According to r²SCAN, YInWO6 in P4_2nm (remark: signs depend on the cell's orientation) has an electronic EO coefficient r33^el of 0.26 pm/V, an electronic EO coefficient r51^el of 0.59 pm/V and an electronic EO coefficient r13^el of 0.64 pm/V.

At the r²SCAN level, Cu2ZnZrS4 in I-42m (remark: signs depend on the cell's orientation) shows an electronic EO coefficient r41^el of -2.27 pm/V and an electronic EO coefficient r63^el of -2.44 pm/V.

At the r2SCAN and r2SCAN+rVV10 level, wurtzite CuI in P6_3mc (remark: signs depend on the cell's orientation) shows an electronic EO coefficient r33^el of 0.16 pm/V, an electronic EO coefficient r13^el of -0.39 pm/V and an electronic EO coefficient r51^el of -0.38 pm/V.

According to r²SCAN, Sr2Sn3O8 in P6_3mc (remark: signs depend on the cell's orientation) has an electronic EO coefficient r33^el of 0.78 pm/V, an electronic EO coefficient r51^el of -0.15 pm/V and an electronic EO coefficient r13^el of -0.12 pm/V.

At the r²SCAN level, Ba3ZnTiWO9 in P6_3mc (remark: signs depend on the cell's orientation) shows an electronic EO coefficient r33^el of 0.39 pm/V, an electronic EO coefficient r51^el of -0.22 pm/V and an electronic EO coefficient r13^el of -0.22 pm/V.

According to r²SCAN, CaSc2ZrO6 in R3 (remark: signs depend on the cell's orientation) has an electronic EO coefficient r33^el of 0.52 pm/V, an electronic EO coefficient r11^el of -0.49 pm/V, an electronic EO coefficient r51^el of -0.24 pm/V, an electronic EO coefficient r22^el of -0.14 pm/V, an electronic EO coefficient r13^el of -0.22 pm/V and an electronic EO coefficient r41^el of 0.00 pm/V.

At the r²SCAN level, Sn3(PO4)F3 in R3 (remark: signs depend on the cell's orientation) shows an electronic EO coefficient r51^el of -0.10 pm/V, an electronic EO coefficient r11^el of 0.43 pm/V, an electronic EO coefficient r33^el of 0.19 pm/V, an electronic EO coefficient r41^el of 0.00 pm/V, an electronic EO coefficient r13^el of -0.10 pm/V and an electronic EO coefficient r22^el of -0.21 pm/V.

At the r2SCAN and r2SCAN+rVV10 level, Cd3ZnTe4 in P-43m (remark: signs depend on the cell's orientation) shows an electronic EO coefficient r41^el of -4.49 pm/V.